First-principles data

## RuAuZn2 (P4/mmm, No. 123), neutral Au-on-Ru antisite defect, 32-atom host supercell
optB88-vdW results
density of states within about 0.4 eV of the Fermi level: 0.351 states/eV per atom

## Mg2In5Bi (Pbam), neutral In vacancy (site 1 of 3), 32-atom cell
hybrid DFT (HSE06) results
density of states within about 0.4 eV of the Fermi level: 0.404 states/eV per atom

## Ba2FeNbO6 (P4/mmm), neutral Fe-on-Nb antisite, 40-atom cell
optB88-vdW results
remark: not the ground state
density of states within about 0.4 eV of the Fermi level: 0.236 states/eV per atom
spin polarisation near the Fermi level: -26.26 %
net spin moment of the cell: 20.89 μB
largest spin moment on one atom: 3.744 μB

## AgInSe2 (R-3m, No. 166), Zn on the In site, 14.3% Zn doping
DFT (r2SCAN) results
density of states within about 0.4 eV of the Fermi level: 0.357 states/eV per atom

## La3NiIn5 (P31m, No. 157)
HISS results
density of states within about 0.4 eV of the Fermi level: 0.359 states/eV per atom

## Rh2NiZn3 (P-3m1, No. 164)
BEEF-vdW results
density of states within about 0.4 eV of the Fermi level: 0.522 states/eV per atom

## PdIn (C2/m, No. 12), Pb on the In site (next to 5 In and 6 Pd), 1/15 substitution
GAM results
density of states within about 0.4 eV of the Fermi level: 0.376 states/eV per atom

## CrNi3S4 (P-43m), neutral B interstitial, 32-atom cell
DFT (r2SCAN) results
density of states within about 0.4 eV of the Fermi level: 0.529 states/eV per atom
spin polarisation near the Fermi level: -33.25 %
net spin moment of the cell: 6.111 μB
largest spin moment on one atom: 0.532 μB